PBEsol+DMFT gives Pd2InHf [P4/mmm] a largest long-lived d-shell local moment in the paramagnetic state of 0.015 μ_B, a largest instantaneous d-electron local moment of 0.775 μ_B and a quasiparticle mass renormalization of 1.012. PBEsol+DMFT predicts that VSnTaS6 [P3m1] has a largest long-lived d-shell local moment in the paramagnetic state of 1.005 μ_B, a largest instantaneous d-electron local moment of 1.985 μ_B and a quasiparticle mass renormalization of 1.802. PBEsol+DMFT predicts that MnS2 (manganese disulphide) [R-3m] has a largest long-lived d-shell local moment in the paramagnetic state of 2.917 μ_B and a largest instantaneous d-electron local moment of 3.186 μ_B. PBEsol+DMFT gives WTaNbMo3 [Cmm2] a largest long-lived d-shell local moment in the paramagnetic state of 0.084 μ_B, a largest instantaneous d-electron local moment of 1.749 μ_B and a quasiparticle mass renormalization of 1.067. PBEsol+DMFT gives L10 iron platinum (uniaxial [100] strain of +1%) a largest long-lived d-shell local moment in the paramagnetic state of 2.689 μ_B and a largest instantaneous d-electron local moment of 2.886 μ_B. PBEsol+DMFT predicts that CoPt3 [Pm-3m] (+2.4% shear strain between [110] and [001]) has a largest long-lived d-shell local moment in the paramagnetic state of 1.753 μ_B and a largest instantaneous d-electron local moment of 1.985 μ_B. PBEsol+DMFT predicts that RuAu5 [Cmmm] has a largest long-lived d-shell local moment in the paramagnetic state of 1.025 μ_B, a largest instantaneous d-electron local moment of 1.788 μ_B and a quasiparticle mass renormalization of 1.780. PBEsol+DMFT predicts that HfVI6 [C2/m] has a largest long-lived d-shell local moment in the paramagnetic state of 2.991 μ_B and a largest instantaneous d-electron local moment of 3.130 μ_B.